harmonic transition-state theory on RPBE//rev-vdW-DF2 predicts that SiBrN(CH₃)₂* → SiN(CH₃)₂* + Br* on the Si-terminated Mo₃Si(110) surface has a base-10 logarithm of the forward reaction rate constant in s⁻¹ at 200 °C of 11.1, a base-10 logarithm of the forward reaction rate constant in s⁻¹ at 300 °C of 11.6, a base-10 logarithm of the forward reaction rate constant in s⁻¹ at 400 °C of 12.0 and a log10 of the site-normalized backward rate constant in s⁻¹ at unit coverages, 300 °C of 13.1.